DFT results

Mg-doped antipolar orthorhombic Pbca HfO₂ with 3.12% Mg on the cation sites and 1.56% charge-compensating O vacancies on the O sites, epitaxially strained to the (111) plane of the polar phase at +2% biaxial strain, in its own lowest-energy orientation, single Hf₃₁MgO₆₃ SQS / DFT-PBEsol (remark: not checked against measurements) / energy relative to the polar Pca21 film: -2.4 meV per formula unit
Cl-covered monoclinic HfO₂(1̄11), 9.2 Cl atoms/nm², ligand transfer Cl* + Zn(C2H5)2 → C2H5* + ZnCl(C2H5), which hands C2H5 to a top Hf atom (originally bonded to 4 O and 3 Cl), lateral cell area of 1.31 nm² / r2SCAN+rVV10 (remark: this method missed its lab check on barriers; a lower path may exist; includes the strain of a crowded layer; the products lie above the transition state; the saddle covers only part of the step) / activation barrier (from the adsorbed state): 1.06 eV / transition-state energy (relative to the separated reactants): 0.52 eV
Si(100)-2×1 saturated with one OH and one H per dimer (OH groups aligned on one side of the row), band of the Si-O stretch of OH bonded to Si (2 modes per cell) at the reacting site before the step O-H* + Hf(NEtMe)4 → O-Hf(NEtMe)3* + HNEtMe, lateral cell size 1.2 nm² / rev-vdW-DF2 / harmonic wavenumber (intensity-weighted mean): 783 cm-1
V_O near the a-HfO₂/a-In₂O₃ interface, 1.0 Å into the amorphous HfO2 from interface 1, total charge 0, reaction: the O vacancy + H2 → 2 H on its cations / DFT-HSE06 (remark: one path at one site in one model; an end point may not be fully relaxed; may include a change elsewhere in the stack; the path dips below its start; not checked against measurements) / energy of the initial state relative to the neutral site alone and H2 in the gas: 0.88 eV